[transition-state theory on rev-vdW-DF2//r2SCAN+rVV10] clean Si(001)-2x1 with its in-plane lattice constant changed by +1.5%, reaction SiH3CH3(g) → SiH2CH3* + H* (dissociative adsorption) at the two atoms of one dimer (bare Si and bare Si), in-plane supercell area 2.44 nm² (remark: r2SCAN+rVV10 missed its lab check on barriers): log10 of the rate in s⁻¹ per unoccupied site for gas-phase reactant at 1 Torr crossing the barrier at 400 °C = 3.1, log10 of the rate in s⁻¹ per unoccupied site for gas-phase reactant at 1 Torr crossing the barrier at 600 °C = 2.8, log10 of the rate in s⁻¹ per unoccupied site for gas-phase reactant at 1 Torr crossing the barrier at 800 °C = 2.7, log10 of the rate in s⁻¹ per unoccupied site for gas-phase reactant at 1 Torr crossing the barrier at 1000 °C = 2.7, common logarithm of the rate constant in s⁻¹ for the adsorbed reactant to cross the barrier at 400 °C = 10.0, common logarithm of the rate constant in s⁻¹ for the adsorbed reactant to cross the barrier at 600 °C = 10.5
[transition-state theory on RPBE//r2SCAN+rVV10] α-cristobalite SiO2(101) surface with a single-silanol density of 4.9 nm⁻², reaction O-WCl4* + GeH4 → O-WHCl3* + GeH3Cl (ligand swap with a co-reactant; following O-H* + WCl5 → O-WCl4* + HCl; the grafted W is bonded to one O and one OH of the surface), in-plane supercell area 1.63 nm² (remark: not checked against measurements): log10 of the rate in s⁻¹ per unoccupied site for gas-phase reactant at 1 Torr crossing the barrier at 100 °C = -8.3, log10 of the rate in s⁻¹ per unoccupied site for gas-phase reactant at 1 Torr crossing the barrier at 200 °C = -5.9, log10 of the rate in s⁻¹ per unoccupied site for gas-phase reactant at 1 Torr crossing the barrier at 300 °C = -4.3, log10 of the rate in s⁻¹ per unoccupied site for gas-phase reactant at 1 Torr crossing the barrier at 400 °C = -3.2
[transition-state theory on RPBE//r2SCAN+rVV10] β-Si3N4(0001) (NH2: 6.0 nm⁻², NH: 6.0 nm⁻²), etch step (*N)2GeF2 + H2O(g) → (*N)GeF2(OH) + *NH (H2O breaking the Ge-N back bond; once the site has reacted with 1 HF; Ge in place of the reacting Si atom; the site also has a dative bond to *NH2), A_cell = 1.50 nm² (remark: r2SCAN+rVV10 missed its lab check on barriers; a higher saddle may lie on the way): log10 of the forward rate per vacant site (s⁻¹) from the gas at a reactant partial pressure of 1 Torr and 25 °C = -21.5, log10 of the forward rate per vacant site (s⁻¹) from the gas at a reactant partial pressure of 1 Torr and 250 °C = -11.6, log10 of the forward rate per vacant site (s⁻¹) from the gas at a reactant partial pressure of 1 Torr and 600 °C = -6.3, log10 of the rate constant in s⁻¹ for passage from the adsorbed state through the TS at 25 °C = -13.8, log10 of the rate constant in s⁻¹ for passage from the adsorbed state through the TS at 250 °C = -2.6
[transition-state theory on rev-vdW-DF2//r2SCAN+rVV10] otherwise H-covered 4H-SiC(11-20), reaction SiH4(g) → SiH3* + H* (dissociative adsorption; SiH3 goes to the C atom and H to the Si atom) at two bonded surface atoms (bare Si and bare C), 1.07 nm² cell (remark: r2SCAN+rVV10 missed its lab check on barriers): log10 of the rate in s⁻¹ per unoccupied site for gas-phase reactant at 1 Torr crossing the barrier at 1100 °C = 2.7, log10 of the rate in s⁻¹ per unoccupied site for gas-phase reactant at 1 Torr crossing the barrier at 1350 °C = 2.7, log10 of the rate in s⁻¹ per unoccupied site for gas-phase reactant at 1 Torr crossing the barrier at 1600 °C = 2.8
[transition-state theory on HSE06-D3(BJ)//r2SCAN+rVV10] hydrogen-passivated germanium (110) surface outside the reaction site, reaction SiH3Cl(g) → SiH3* + Cl* (dissociative adsorption) at two bonded surface atoms (bare Ge and bare Ge), in-plane supercell area 1.36 nm² (remark: r2SCAN+rVV10 missed its lab check on barriers): log10 of the rate in s⁻¹ per unoccupied site for gas-phase reactant at 1 Torr crossing the barrier at 300 °C = 1.1, log10 of the rate in s⁻¹ per unoccupied site for gas-phase reactant at 1 Torr crossing the barrier at 400 °C = 1.2, log10 of the rate in s⁻¹ per unoccupied site for gas-phase reactant at 1 Torr crossing the barrier at 500 °C = 1.3, common logarithm of the rate constant in s⁻¹ for the adsorbed reactant to cross the barrier at 300 °C = 7.3, common logarithm of the rate constant in s⁻¹ for the adsorbed reactant to cross the barrier at 400 °C = 7.9, common logarithm of the rate constant in s⁻¹ for the adsorbed reactant to cross the barrier at 500 °C = 8.4
[transition-state theory on HSE06-D3(BJ)//r2SCAN+rVV10 with a CCSD(T) cluster correction] Si0.5Ge0.5(100)-(2×1), with one Cl on each dimer atom, etch step (*Si)SiCl3 + HCl(g) → *SiH + SiCl4(g) (HCl breaking the last Si-Si back bond; once the site has reacted with 2 HCl), 1.22 nm² cell (remark: r2SCAN+rVV10 missed its lab check on barriers; a higher saddle may lie on the way; a lower path may exist; includes the strain of a crowded layer; one random arrangement of the alloy): base-10 logarithm of the forward rate per unoccupied site in s⁻¹, from the gas at 1 Torr, 25 °C = -30.9, base-10 logarithm of the forward rate per unoccupied site in s⁻¹, from the gas at 1 Torr, 250 °C = -16.4, base-10 logarithm of the forward rate per unoccupied site in s⁻¹, from the gas at 1 Torr, 600 °C = -8.5, lg(k/s⁻¹) at 25 °C, reactant already adsorbed = -24.6, lg(k/s⁻¹) at 250 °C, reactant already adsorbed = -9.1
[transition-state theory on r2SCAN+rVV10] hydroxylated rutile SnO2(110), with 4.7 terminal OH and 4.7 bridging OH per nm², reaction O-InMe2* + H2O → O-InMe(OH)* + CH4 (co-reactant's ligand exchange; following O-H* + InMe3 → O-InMe2* + CH4; the grafted In is bonded to one O and one OH of the surface), 1.29 nm² cell (remark: this method missed its lab check on barriers; a lower path may exist; sensitive to the slab's thickness): log10 of the rate in s⁻¹ per unoccupied site for gas-phase reactant at 1 Torr crossing the barrier at 100 °C = -0.8, log10 of the rate in s⁻¹ per unoccupied site for gas-phase reactant at 1 Torr crossing the barrier at 200 °C = -0.1, log10 of the rate in s⁻¹ per unoccupied site for gas-phase reactant at 1 Torr crossing the barrier at 300 °C = 0.4, log10 of the rate in s⁻¹ per unoccupied site for gas-phase reactant at 1 Torr crossing the barrier at 400 °C = 0.7, common logarithm of the rate constant in s⁻¹ for the adsorbed reactant to cross the barrier at 100 °C = 0.5, common logarithm of the rate constant in s⁻¹ for the adsorbed reactant to cross the barrier at 200 °C = 3.3
[transition-state theory on rev-vdW-DF2//r2SCAN+rVV10] clean (110) surface of IrO2, etch step CF4(g) → CF3 (on 1 Ir and 1 O) + F (on 1 Ir) (CF4 breaking its C-F bond), 1.20 nm² slab cell (remark: not checked against measurements; a structure isn't fully relaxed): base-10 logarithm of the forward rate per unoccupied site in s⁻¹, from the gas at 1 Torr, 25 °C = -16.4, base-10 logarithm of the forward rate per unoccupied site in s⁻¹, from the gas at 1 Torr, 250 °C = -8.5, base-10 logarithm of the forward rate per unoccupied site in s⁻¹, from the gas at 1 Torr, 600 °C = -4.1, lg(k/s⁻¹) at 25 °C, reactant already adsorbed = -10.3, lg(k/s⁻¹) at 250 °C, reactant already adsorbed = -0.6, lg(k/s⁻¹) at 600 °C, reactant already adsorbed = 4.6
[transition-state theory on rev-vdW-DF2//r2SCAN+rVV10] F-terminated m-ZrO2(-111) (18.0 F nm⁻²), ligand transfer F* + SiHCl(CH3)2 → Cl* + SiHF(CH3)2, which hands Cl to a top Zr atom (originally bonded to 5 F and 3 O), 1.33 nm² slab cell (remark: r2SCAN+rVV10 missed its lab check on barriers; a lower path may exist; the starting site has a lower form; the surface is metastable, as it has a lower form): base-10 logarithm of the forward rate per unoccupied site in s⁻¹, from the gas at 1 Torr, 150 °C = -12.3, base-10 logarithm of the forward rate per unoccupied site in s⁻¹, from the gas at 1 Torr, 250 °C = -9.9, base-10 logarithm of the forward rate per unoccupied site in s⁻¹, from the gas at 1 Torr, 350 °C = -8.2, lg(k/s⁻¹) at 150 °C, reactant already adsorbed = -5.5, lg(k/s⁻¹) at 250 °C, reactant already adsorbed = -2.1, lg(k/s⁻¹) at 350 °C, reactant already adsorbed = 0.2
[transition-state theory on ωB97M-V//r2SCAN+rVV10] (110)-oriented rutile TiO2 with a bare surface, etch step CH2F2(g) → CH2F (on 1 O and 1 Ti) + F (on 1 Ti) (CH2F2 breaking its C-F bond), 1.15 nm² slab cell (remark: not checked against measurements; sensitive to the slab's thickness): base-10 logarithm of the forward rate per unoccupied site in s⁻¹, from the gas at 1 Torr, 250 °C = -7.4, base-10 logarithm of the forward rate per unoccupied site in s⁻¹, from the gas at 1 Torr, 600 °C = -3.7, lg(k/s⁻¹) at 25 °C, reactant already adsorbed = -15.0, lg(k/s⁻¹) at 250 °C, reactant already adsorbed = -3.1, lg(k/s⁻¹) at 600 °C, reactant already adsorbed = 3.3